Calculated properties

the Zr2RuGa3(010) surface in Cm was studied in r2SCAN, where its surface energy σ equals 1.53 J m⁻². Within Boltzmann equation in the hybrid HSE06, LiAlSe2 in I-42d is found to have a coherence (tunnelling) conductivity normalised to total κL at 300 K (HSE06 + BTE) of 1.00 %, a ratio of maximum to minimum directional lattice thermal conductivity at 300 K from the Boltzmann transport equation with HSE06 of 1.32, a phonon thermal conductivity κph at 300 K in the direction of poorest heat conduction, calculated with HSE06 of 10.97 W/(m K), a HSE06 mean relative line width of the phonon modes at 300 K from the Peierls-Boltzmann equation of 1.20 % and an orientationally averaged κph at T = 300 K from the BTE with HSE06 force constants of 12.14 W/(m K). Gd2Au3In5 in Cmc21 was studied in r2SCAN, with independent particles, where its k (film, λ = 193 nm) equals 1.79, its n (film, λ = 193 nm) equals 1.05 and its absorber thickness for OD = 3 at λ = 193 nm equals 63 nm. orthorhombic perovskite barium cerium oxide in Pnma was studied in r2SCAN, where its density ρ equals 6.30 g/cc, its ΔE vs. competing phases equals -39 meV/atom and its atomization energy per atom equals 6.33 eV/atom. In experiments on BaCeO3 (Pnma), the density is 6.355 g/cm³ (perovskite type, X-ray cell volume). Ba3Hf2O7 in I4/mmm was studied in r2SCAN, where its ΔEf equals -3.54 eV/atom. HfRe in Pm-3m was studied in r2SCAN, where its net spin moment equals 0.00 μ_B/atom. Sc5SeS4 in R-3m was studied in isotropic Eliashberg theory in r2SCAN, where its superconducting critical temperature Tc from the isotropic Eliashberg equations equals 7.9 K. Within OFR2, Ag3Sb in Pmmn is found to have a net spin moment of 0.00 μ_B/atom.